At the r2SCAN meta-GGA level, the 193Ir Mössbauer resonance in tetragonal MoNiIr2 in I4/mmm shows a quadrupole splitting (Ir) of 0.58 mm/s, a field gradient Vzz (Ir) of 3.76 ×10²¹ V/m² and a field gradient's asymmetry (Ir) of 0.00.

According to r2SCAN meta-GGA, the 193Ir Mössbauer resonance in tetragonal ScIr2Ga7 in I4/mmm has a quadrupole splitting (Ir) of -1.10 mm/s, a field gradient Vzz (Ir) of -7.12 ×10²¹ V/m² and a field gradient's asymmetry (Ir) of 0.00.

At the r2SCAN with spin–orbit coupling level, tetragonal Zr4VRu5 in P4/mmm shows a magnetic anisotropy constant of 0.069 MJ/m³ and a magnetic anisotropy energy of 0.071 meV per magnetic atom.

At the r2SCAN+rVV10 level, orthorhombic Rb4U3S10 in Cmmm shows an electrons per atom (filled shells, Rb 4p) of 6.0, a band centre from the valence band top (filled shells, Rb 4p) of -10.13 eV, an electrons per atom (filled shells, U 6d) of 2.8, an electrons per atom (filled shells, U 5f) of 2.8, a band centre from the valence band top (filled shells, U 5f) of -1.24 eV and an electrons per atom (filled shells, S 3p) of 4.5.

According to r2SCAN with spin–orbit coupling, CdMn2SnO6 in R3 has a magnetic anisotropy constant of 0.052 MJ/m³ and a magnetic anisotropy energy of 0.019 meV per magnetic atom.

According to r2SCAN meta-GGA, cubic GaMo4Se8 in F-43m has a band centre from the valence band top (filled shells, Se 4p) of -3.32 eV.

According to r2SCAN meta-GGA, the 197Au Mössbauer resonance in monoclinic Ca3AuGe3 in C2/m has a quadrupole splitting (Au) of 3.21 mm/s, a field gradient Vzz (Au) of 30.2 ×10²¹ V/m² and a field gradient's asymmetry (Au) of 0.13.

At the r2SCAN meta-GGA level, non-crystalline arsenic-tellurium-selenium (6 at.% As, 7 at.% Te and 87 at.% Se) (remark: a learned potential made the glass) shows a static dielectric constant of 9.037.

According to HSE06 hybrid DFT, the Si_Cu defect in orthorhombic Cu2SiSeS2 in Imm2 (remark: further charges may be stable) has a transition level above valence band (+3/+1) of 0.00 eV, a transition level below conduction band (+3/+1) of 1.26 eV, a transition level above valence band (+1/-1) of 1.03 eV and a transition level below conduction band (+1/-1) of 0.24 eV.

At the r2SCAN+rVV10 level, orthorhombic CsAuPuSe3 in Cmcm shows a field gradient Vzz (Au) of -11.6 ×10²¹ V/m² and a field gradient's asymmetry (Au) of 0.14.

At the r2SCAN with spin–orbit coupling level, tetragonal VCoRhGe in I-4m2 shows a magnetic anisotropy energy of 0.084 meV per magnetic atom and a magnetic anisotropy field of 2.9 T.

According to r2SCAN meta-GGA, the 193Ir Mössbauer resonance in hexagonal Nb2V3Ir in P63/mmc has a quadrupole splitting (Ir) of -1.81 mm/s, a field gradient Vzz (Ir) of -11.8 ×10²¹ V/m² and a field gradient's asymmetry (Ir) of 0.00.